Calculated properties

According to PET-OMAD-S (machine-learned potential), the (110) surface of orthorhombic Zr₃Ga₅ (space group #63) (11.0 Å film) has a surface energy σ of 1.63 J m-2. According to GAM, the (110) surface of monoclinic LiBaGaP₂ (space group #12) (7.6 Å film) has a theoretical smallest direct gap of 1.215 eV. At the r²SCAN level, the (110) surface of Ra2LaOsO6 (space group Fm-3m) (12.2 Å film) (remark: not the ground state) shows a VBM depth below vacuum of 3.00 eV. According to HISS, the (100) surface of orthorhombic GaAlAsSb (space group #25) (6.3 Å film) has an electron affinity χ of 4.70 eV. At the PBEsol level, a neutral P monovacancy in orthorhombic GaAl₃N₃P (space group #38) (64-atom cell, from the pure elements) shows an E_form of 0.00 eV. According to PBEsol, a Na-on-Ca substitution in tetragonal Ca₂Zn₃ (space group #127) (1 in 12) has an electronic density of states near the Fermi level (within about 0.4 eV) of 0.559 states/eV per atom. According to TPSS, a neutral O monovacancy in trigonal KGeO₆I (space group #149) (27-atom cell, from the pure elements) (remark: doubtful: it includes the strain energy of another functional's geometry) has an E_form of 1.43 eV. At the rev-vdW-DF2 level, neutral Se on the S site (site 1 of 5) in trigonal Mo₄S₅Se₃ (space group #156) (36-atom cell, from the pure elements) shows an E_form of 0.51 eV. At the HSE06 level, a neutral Y-on-Ir antisite in Y3Ir2Ga9 (space group C2/m) (28-atom cell) shows an electronic density of states near the Fermi level (within about 0.4 eV) of 0.264 states/eV per atom. According to r2SCAN+rVV10, the (110) surface of tetragonal Zr₂AgIn (space group #123) (8.8 Å film) (remark: doubtful) has an electronic density of states near the Fermi level (within about 0.2 eV) of 1.085 states/eV per atom. According to r²SCAN, orthorhombic LaLuRh₅B₄ (space group #42) has a volumetric mass density of 9.564 g/cm^3, an average distance from each atom to its closest neighbor of 2.284 Å, an a-axis length of 5.461 Å, a b-axis lattice constant of 9.809 Å, a unit cell dimension c of 11.30 Å and a mean separation ⟨d⟩ between lanthanum and its 21 closest neighbors of 3.211 Å. At the r²SCAN level, a neutral In monovacancy in tetragonal HfZr₆In (space group #123) (32-atom cell) shows an electronic density of states near the Fermi level (within about 0.4 eV) of 1.184 states/eV per atom. According to r2SCAN+D3(BJ)-ATM, tetragonal NaTaN₂ (space group #122) has an effective mass of electrons of 0.71 m0. According to PBEsol, a Pt-on-Pd substitution in hexagonal ScPd₂Zn₃ (space group #191) (8.33% Pt) has an electronic density of states near the Fermi level (within about 0.4 eV) of 0.537 states/eV per atom. According to LDA, cubic Hf₆PdSb (space group #200) has a theoretical E_gap of 0.00 eV. According to LDA, the (100) surface of CaRh2Al2 (space group P4/nmm) (6.4 Å film) (remark: doubtful: it includes the strain energy of another functional's geometry) has a surface energy σ of 1.73 J m-2.